Compound  Space group  Functional  Compression modulus [GPa]
tetragonal MoNiGa  I4mm  MACE-MPA-0 (machine-learned potential)  178
rhombohedral Ag2Zn3Al3  R32  DFT-PBEsol  97
tetragonal CsMg4Sb3  P4/mmm  MACE-MPA-0 (machine-learned potential)  25
tetragonal LaIrSiC  P4/nmm  DFT-PBEsol  156
orthorhombic CaCuGa2Si  Imm2  PET-OMat-S (machine-learned potential)  69
Sr2Ir2AlSi  P4mm  DFT-PBEsol  50
Pt8Cu  I4/mmm  DFT-PBEsol  276
Sr4SSe3  Pmmm  DFT-PBEsol  47
triclinic ordered Ta0.5Nb0.5Mo4  P-1  DFT-PBEsol  264
orthorhombic FrCs3I4  Cmmm  HSEsol  10
tetragonal AgAlSiS4  I-4  PET-OMAD-S (machine-learned potential)  42
orthorhombic Hf3NbSn2  Amm2  MACE-MPA-0 (machine-learned potential)  120